Simulation summary

SiGe (F-43m) with C on 3.12% of the Si sites (7.3×10²⁰ cm⁻³), ordered alloy, periodic array of neutral dopants, at the undoped r2SCAN lattice, no spin-orbit coupling by HSE06 on r²SCAN geometries (remark: not checked against measurements; other states lie between the host-like edges) => calculated lowest unoccupied minus highest occupied band energy in the doped supercell over the k-point set 0.923 eV
4H-SiC (P63mc) with a substitutional Sn concentration of 1.3×10²¹/cm³ (2.78% of Si lattice sites), periodically repeated neutral dopants, h site coordinated by 4 C, r2SCAN lattice constants of the pristine host, site symmetry 3m, no SOC by TASK on r²SCAN geometries (remark: not checked against measurements; another form is close in energy, and other methods may prefer it) => calculated lowest unoccupied minus highest occupied band energy in the doped supercell over the k-point set 2.930 eV
Ge (Fd-3m) doped with 1.56 at.% substitutional Si (6.8×10²⁰ cm⁻³), neutral dopants in a periodic supercell, undoped r2SCAN lattice parameters, without SOC, CBM taken at L by r²SCAN (remark: not checked against measurements) => calculated lowest unoccupied minus highest occupied band energy in the doped supercell over the k-point set 0.412 eV
F-43m SiGe with [C_Si] = 1.5×10²¹ cm⁻³ (6.25% of Si sites), non-SOC calculation, ordered alloy host at its undoped r2SCAN lattice constants, periodic neutral impurity array by HSE06 on r²SCAN geometries (remark: not checked against measurements; other states lie between the host-like edges) => calculated lowest unoccupied minus highest occupied band energy in the doped supercell over the k-point set 0.836 eV
Ge (Fd-3m) doped with 0.463 at.% substitutional Sn (2.0×10²⁰ cm⁻³), neutral dopants in a periodic supercell, undoped r2SCAN lattice parameters, without SOC, CBM taken at L by TASK on r²SCAN geometries (remark: not checked against measurements; other states lie between the host-like edges) => calculated lowest unoccupied minus highest occupied band energy in the doped supercell over the k-point set 0.710 eV